Computed values

PBEsol gives TiPt4Te6Se4 in P3m1 a density of states within about 0.4 eV of the Fermi energy of 0.381 states/eV per atom.
MACE-MPA-0 (machine-learned potential) predicts that Ga<sub>4</sub>Al<sub>3</sub>N<sub>4</sub>Sb<sub>3</sub> in #8 (remark: doubtful: it relaxed to a cell whose proportions differ from the given one's by over 8%) has a bulk modulus of 77 GPa.